Calculated properties

HgB2C8N8 in #164, under 1.5 GPa
functional: HLE16
calculated bandgap energy: 5.5 eV